Calculated properties

Within DFT (PBEsol), Ge2Si in C222_1, #20 is found to have a theoretical widest gap near the Fermi level of 0.658 eV and a theoretical gap between filled and empty levels of 0.658 eV.
Within HSE06 hybrid DFT, FrLiZnPo2 in I-4m2, #119 is found to have a lattice constant a of 4.635 Å, a lattice constant c of 16.27 Å, a density of 6.778 g/cm³, a mean distance to the nearest neighbour of 3.083 Å and a shortest distance between two atoms of 2.833 Å.